DFT results

1. As2P2S4 [C2/c]: r²SCAN formation energy -0.17 eV/atom
2. L12 Fe3Ge: r²SCAN formation energy -0.08 eV/atom
3. CuHgAlCl6 [C2]: r2SCAN+D4 formation energy -1.18 eV/atom
4. RbNa5B6O12 [C2]: r²SCAN formation energy -2.41 eV/atom